DFT results

- TiSi (titanium monosilicide) (Cmmm), uniaxial strain ε = -1% along [010]: DFT (PBE) longest Si bond length in the first coordination shell 2.829 Å, average transverse strain 0.286 %
- Pt7NiGeSi7 (Pm), -2.4% uniaxial strain along [010]: DFT (PBE) longest Si bond length in the first coordination shell 2.917 Å, average transverse strain 0.886 %
- GeNbSi3Ti (C2), uniaxial strain ε = +1% along [100]: DFT (PBEsol) longest Si bond length in the first coordination shell 3.277 Å, average transverse strain -0.155 %
- Ge2IrNi2PdSi2 (Pm), ε_biax = +0.75% in the (001) plane: DFT (PBEsol) longest Si bond length in the first coordination shell 2.770 Å, strain perpendicular to the (001) plane -0.773 %
- Si4TaTi (F222), ε_biax = -2% in the (010) plane: r2SCAN meta-GGA longest Si bond length in the first coordination shell 3.231 Å, strain perpendicular to the (010) plane 0.639 %
- GeSi (Imm2): DFT (PBEsol) longest Si bond length in the first coordination shell 2.402 Å
- GePd2Si (Pmn21), ε_biax = -3% in the (010) plane: DFT (PBEsol) longest Si bond length in the first coordination shell 2.891 Å, strain perpendicular to the (010) plane 3.692 %
- C54-titanium disilicide, uniaxial strain ε = -2% along [001]: DFT (PBE) longest Si bond length in the first coordination shell 2.805 Å, average transverse strain 0.309 %
- Ge3Si5 (Cm), uniaxial strain ε = -0.75% along [100]: DFT (PBEsol) longest Si bond length in the first coordination shell 2.392 Å, average transverse strain 0.138 %
- Si8Ti3Zr (C222), uniaxial strain ε = +1% along [100]: DFT (PBEsol) longest Si bond length in the first coordination shell 3.309 Å, average transverse strain -0.071 %
- MgO6Si2Zn (Cm), uniaxial strain ε = +2% along [010]: DFT (PBEsol) longest Si bond length in the first coordination shell 1.714 Å, average transverse strain -0.652 %
- SiSe2 (silicon diselenide) (Ibam): PBE+D3(BJ) longest Si bond length in the first coordination shell 2.297 Å
- CoNi2RuSi8 (Cmmm): DFT (PBE) longest Si bond length in the first coordination shell 2.923 Å
- O6Si2Sn (C2), uniaxial strain ε = +2% along [001]: DFT (PBEsol) longest Si bond length in the first coordination shell 1.637 Å, average transverse strain -0.470 %
- Ge3Si11 (Imm2), +1.5% uniaxial strain along [100]: DFT (PBEsol) longest Si bond length in the first coordination shell 2.403 Å, average transverse strain -0.321 %
- TiSiO4 (titanium orthosilicate) (Pnc2), ε_biax = -3% in the (001) plane: DFT (PBE) longest Si bond length in the first coordination shell 1.920 Å, strain perpendicular to the (001) plane 2.807 %
- NbSi4Ti2V (Pmmm), ε_biax = -3% in the (001) plane: DFT (PBE) longest Si bond length in the first coordination shell 2.941 Å, strain perpendicular to the (001) plane 3.423 %
- N2OSiTi (Cc), ε_biax = +1.2% in the (001) plane: DFT (PBEsol) longest Si bond length in the first coordination shell 1.747 Å, strain perpendicular to the (001) plane -1.056 %
- Ru2CoNiSi8 (P2/m), at 6 GPa: DFT (PBE) longest Si bond length in the first coordination shell 2.761 Å, relative volume variation -3.409 %
- Ni2PdPtSi4 (Pm), ε_biax = +2.4% in the (010) plane: DFT (PBEsol) longest Si bond length in the first coordination shell 2.734 Å, strain perpendicular to the (010) plane -3.224 %
- Ge3Si3N8 (C2), +2.4% uniaxial strain along [001]: DFT-LDA longest Si bond length in the first coordination shell 1.758 Å, average transverse strain -0.881 %
- Ge4Si (Imma), ε_biax = -3% in the (001) plane: DFT (PBEsol) longest Si bond length in the first coordination shell 2.383 Å, strain perpendicular to the (001) plane 2.278 %
- GeMg2O6Si (Cc), uniaxial strain ε = +1.2% along [010]: r2SCAN meta-GGA longest Si bond length in the first coordination shell 1.664 Å, average transverse strain -0.323 %
- GeSi2 (C2/m), uniaxial strain ε = +2.4% along [100]: DFT (PBEsol) longest Si bond length in the first coordination shell 2.419 Å, average transverse strain -0.423 %
- W2MoSi6 (C222), -2.4% biaxial strain in the (100) plane: DFT (PBEsol) longest Si bond length in the first coordination shell 2.675 Å, strain perpendicular to the (100) plane 1.267 %
- NbSi4TiZr2 (Pmmm), ε_biax = -1.2% in the (001) plane: DFT (PBEsol) longest Si bond length in the first coordination shell 3.040 Å, strain perpendicular to the (001) plane 1.177 %
- GeO6SiW (P2), ε_biax = +0.8% in the (010) plane: rev-vdW-DF2 longest Si bond length in the first coordination shell 1.680 Å, strain perpendicular to the (010) plane -1.014 %
- GeMg2N4Si (Pc), uniaxial strain ε = +2% along [100]: DFT-LDA longest Si bond length in the first coordination shell 1.766 Å, average transverse strain -0.416 %
- CoPdSi2 (P21), uniaxial strain ε = +1.5% along [010]: DFT (PBEsol) longest Si bond length in the first coordination shell 2.971 Å, average transverse strain -0.555 %
- C3GeSi4 (Cm), uniaxial strain ε = -4.5% along [100]: DFT (PBEsol) longest Si bond length in the first coordination shell 2.124 Å, average transverse strain 1.296 %
- NiPtSi2 (Pmn21), ε_biax = -2.4% in the (001) plane: DFT-LDA longest Si bond length in the first coordination shell 2.669 Å, strain perpendicular to the (001) plane 2.738 %
- Ni3PdSi4 (Pm), uniaxial strain ε = +1.2% along [010]: DFT (PBEsol) longest Si bond length in the first coordination shell 2.767 Å, average transverse strain -0.483 %